Simulation summary

| Crystal | Symmetry | Case | experiment | Functional | Remark | Result |
|---|---|---|---|---|---|---|
| InSb3Se4TeS | - | sheet | - | PBE | doubtful: it includes the strain energy of another functional's geometry | formation energy from the elements -0.25 eV atom⁻¹ |
| fcc indium (001) surface | - | 16.4 Å film | In (I4/mmm): mean surface energy = 0.63 J/m² (generally measured just below melting point) | PBE | doubtful: it includes the strain energy of another functional's geometry | surface energy 0.37 J/m2 |
| B20 MnSi | P213 | (001) surface, 4.5 Å film | - | PBEsol | - | surface energy 2.43 J/m2 |
| NiFe (11-20) surface | P-6m2, no. 187 | 8.6 Å film | - | PBE | doubtful | degree of spin polarisation around EF -75.42 % |
| cubic aluminium phosphide (110) surface | - | 11.6 Å film | - | HSE06@PBE | - | E_vac − E_VBM 6.21 eV |
| MoPt2-type VPt2 (010) surface | - | 9.4 Å film | - | PBEsol | - | average nearest-neighbor distance 2.623 Å; separation of the film's two opposite outermost atomic planes 7.560 Å; shortest interatomic distance 2.576 Å |
| YNbN2S (11-20) surface | P-6m2, no. 187 | 3.6 Å film | - | HSE06@PBE | - | electron affinity 4.17 eV |
| ZnHg2S2Se | P1, no. 1 | - | - | PBE | - | mixing energy relative to Hg3S2Se and Zn3S2Se in the Cm structure 10.47 meV atom⁻¹ |
| RuAl2 | P4/mmm, no. 123 | Sn-for-Al substitution, 1 in 16 | - | MACE-MPA-0 (machine-learned potential) | - | energy of substitution 0.99 eV |
| Au (gold) | - | (110) film, about 13 Å thick, with Pt for the outermost Au | - | PBE | - | density of states within about 0.2 eV of the Fermi energy 0.593 states/eV per atom |
| monoclinic hafnia (001) surface | P21/c, no. 14 | 10.6 Å film | bulk HfO2 (monoclinic, P21/c): band gap = 5.7 eV | HSE06@PBE | - | calculated Eg 6.08 eV |
| PtS2 | P-3m1 | sheet, 3 layers | - | PBE+D3(BJ) | - | cleavage energy 0.61 J/m2 |
| Pt2Pd4GeSi2 | Amm2 | (110) surface, 5.2 Å film | - | PBE | - | surface energy 1.32 J/m2 |
| TiVSi2 (010) surface | Cmmm, no. 65 | 8.4 Å film | - | PBE | - | calculated Eg 0.00 eV |
| Li2HfO3 (lithium hafnate) | C2/m, no. 12 | - | - | LDA | - | volume per atom 10.2 Å³ per atom |
| InGa3SeS3 | P3m1 | - | - | PBE+D3(BJ) | - | electron band mass 0.17 m0 |